Simulation summary

compound  case  experiment  method  lowest optical phonon at the zone centre (negative if imaginary) [cm⁻¹]  mean electronic relative permittivity  long-wavelength refractive index (mean over directions)  birefringence (extraordinary less ordinary index)
A-La2O3  +2% strain along [0001], no Poisson relaxation  unstrained La2O3 (P-3m1): electronic permittivity 4 (from refractive index squared), refractive index 1.89 (at 2000 nm)  GGA-PBE  93.63  4.722  2.173  -0.039